Calculated properties

crystal  symmetry  system  theory  remark  result
(100) tetragonal AuAgFr2Cl6 surface  I4/mmm  thickness t = 7.2 Å  PBEsol  -  specific surface energy 0.14 J/m2
WCu4Al3  -  (110) film, about 8 Å thick, with Ir for the outermost Al  r2SCAN  -  electron work function 4.80 eV
(100) orthorhombic Li2CsSb surface  Pmmn  thickness t = 14.3 Å  PBEsol  -  computed band gap 1.06 eV
Ta2WMoS8  P3m1  -  rev-vdW-DF2  -  density of states within about 0.4 eV of the Fermi energy 0.329 states/eV per atom
trigonal Sn2NbS3Se3  P3m1  -  r2SCAN+D3(BJ)  -  lattice parameter a 7.277 Å; c-axis lattice parameter 18.16 Å
(11-20) trigonal Pb2MgS2Se surface  P3m1  thickness t = 8.1 Å  PET-OMat-S (machine-learned potential)  -  specific surface energy 0.24 J/m2
Pd3Cu3Sn2  Pmm2  neutral Pd vacancy (site 2 of 2), 32-atom cell  PBEsol  -  density of states within about 0.4 eV of the Fermi energy 0.369 states/eV per atom
orthorhombic In2RhS4  Imma  S-site N (N_S) (next to 3 In and 1 Rh), 1 out of 16  r2SCAN  -  density of states within about 0.4 eV of the Fermi energy 0.236 states/eV per atom
tetragonal SrTiO3  I4/mcm  Rh substituting for Ti, 1 in 8  HSE06  doubtful: it includes the strain energy of another functional's geometry  ΔE_sub 7.91 eV
β-B3Si  -  B-site Fe (Fe_B) (site 2 of 4), 1 out of 48  r2SCAN  -  lattice parameter a 8.317 Å; b lattice parameter 12.70 Å; c-axis lattice parameter 6.223 Å; ⟨dNN⟩ (dopant site, 6-fold coordination) 2.019 Å; relative variation of the volume per atom 0.837 %
(010) orthorhombic SnAg2RaS4 surface  I222  thickness t = 3.6 Å  HSE12s  -  electron affinity χ 3.51 eV
orthorhombic U3CeB3C5  Pmm2  -  PBEsol  -  computed band gap 0.00 eV
BeAg2SnS4  I-42m  (100) surface, 7.9 Å film  r2SCAN+SOC  doubtful: it includes the strain energy of another functional's geometry  specific surface energy 0.79 J/m2
tetragonal Ga2Pt2FeMnTi2  P-4m2  Pt-site Ag (Ag_Pt) (site 2 of 2), 1 out of 8  PBEsol  -  density of states within about 0.4 eV of the Fermi energy 0.483 states/eV per atom; spin polarization near the Fermi level 8.62 %; total spin moment per cell 3.831 μ_B; largest atomic spin magnetic moment 1.347 μ_B
(010) orthorhombic Ir5V surface  Cmmm  thickness t = 11.4 Å  HSE06  doubtful: it includes the strain energy of another functional's geometry  specific surface energy 3.03 J/m2
triclinic Zn3MgGe2Si2O12  P1  -  MACE-MPA-0+D3(BJ) (machine-learned potential)  -  formation energy -2.24 eV/atom
tetragonal PdMoHf4  P4/mmm  Hf-site Y (Y_Hf) (next to 9 Hf, 1 Mo and 4 Pd), 1 out of 16  r2SCAN  -  lattice parameter a 3.365 Å; c-axis lattice parameter 10.38 Å; ⟨dNN⟩ (dopant site, 14-fold coordination) 3.215 Å; relative variation of the volume per atom 1.746 %
orthorhombic MoNbZr2S8  Imm2  neutral S vacancy (V_S) (site 1 of 4), 24-site supercell, all Δμ = 0 relative to the elemental phases  HSE06  doubtful: it includes the strain energy of another functional's geometry  E_form 2.62 eV
orthorhombic Al4InN5  Imm2  neutral In antisite on the Al site (In_Al) (site 1 of 2), 50-site supercell, all Δμ = 0 relative to the elemental phases  r2SCAN+D4  doubtful: it includes the strain energy of another functional's geometry  E_form 3.47 eV
monoclinic SnZrS4  C2/m  -  TASK  -  computed band gap 1.74 eV
Ca2Cu3Ge  P63/mmc  Ga substituting for Ge, 1 in 6  r2SCAN  -  ΔE_sub 0.19 eV
Ru4Co4Cu8Al15Cd  I4mm  -  r2SCAN  -  lattice parameter a 5.947 Å; c-axis lattice parameter 23.29 Å
monoclinic Si3Ge2Sn  Cm  -  r2SCAN  -  harmonic mean of the directional hole effective masses 0.147 m_e
CaMgIn  Pnma  -  PBEsol  -  formation energy -0.35 eV/atom